Simulation summary

Formula; Space group; System; Method; Remark; Result
Pb2AlBiO6; Fm-3m; -; r2SCAN; doubtful; hole mass (harmonic mean over directions) 1.384 m_e
WMoSSe3; P21/m; 2D slab, 2 monolayers; TM; -; hole mass (harmonic mean over directions) 1.413 m_e
Na3Sr3AsSb2; P-62m; -; mBJ; -; hole mass (harmonic mean over directions) 0.345 m_e
Ba4Na4SeS3F4; I4mm; -; vdW-DF2; doubtful; hole mass (harmonic mean over directions) 1.193 m_e
ordered InP0.5Sb0.5; I-42d; -; r2SCAN+D3(BJ); -; hole mass (harmonic mean over directions) 0.093 m_e
Al4NPAs2; I-42m; -; r2SCAN; doubtful; hole mass (harmonic mean over directions) 0.377 m_e
SnGe3STe2Se; P1; -; AM05; doubtful: the gap is so narrow that the bands may be inverted; hole mass (harmonic mean over directions) 0.114 m_e
MgCdS2; Cm; -; PBEsol; -; hole mass (harmonic mean over directions) 0.568 m_e
ordered CdS0.6Te0.4; Imm2; -; r2SCAN; -; hole mass (harmonic mean over directions) 0.459 m_e
K2MgZrSe2S2; P2/m; -; PBEsol; doubtful; hole mass (harmonic mean over directions) 0.647 m_e
Ba6HfZr3O14; Amm2; -; r2SCAN; doubtful; hole mass (harmonic mean over directions) 1.482 m_e
Cs3Ag3AsP; R3m; -; PBEsol+D3(BJ); -; hole mass (harmonic mean over directions) 1.000 m_e
Ba4SO3; P-43m; -; BEEF-vdW; doubtful; hole mass (harmonic mean over directions) 2.992 m_e
MgLu2TiO6; P21/c; -; r2SCAN; -; hole mass (harmonic mean over directions) 1.364 m_e
SiGeC2; Cm; -; PBEsol; -; "hole mass (harmonic mean over directions) 0.564 m_e; energy of mixing from SiC and GeC in the P63mc structure 6.229 meV/atom"
Na2Pb2S3; C2/m; -; r2SCAN; doubtful; hole mass (harmonic mean over directions) 0.467 m_e
Zn3Cd5S8; Cm; -; BLYP; -; hole mass (harmonic mean over directions) 0.419 m_e
Sn2O3; R-3; -; rVV10; -; hole mass (harmonic mean over directions) 0.996 m_e
LiCuGa2Se4; I-42m; -; r2SCAN; -; "hole mass (harmonic mean over directions) 0.466 m_e; shear modulus (Hill average) 25.63 GPa; Young's modulus (Hill average) 66.59 GPa; elastic constant C11 77.18 GPa; elastic constant C12 48.10 GPa; elastic constant C13 42.37 GPa"
Pb2Sn2HgS5; Cm; -; HISS+SOC; doubtful; hole mass (harmonic mean over directions) 0.341 m_e
BaPbHf2O6; Fm-3m; -; PBEsol; doubtful; hole mass (harmonic mean over directions) 1.587 m_e
Cs2AgAs; Cmcm; -; SCAN; -; hole mass (harmonic mean over directions) 1.256 m_e
Cd8Zn2S2Te5Se3; C2; -; PBEsol; -; "hole mass (harmonic mean over directions) 0.161 m_e; energy of mixing from Cd4ZnSTe4 and Cd4ZnSSe4 in the Imm2 structure 4.622 meV/atom"
BaSrSi; Pnma; -; LAK; -; hole mass (harmonic mean over directions) 0.226 m_e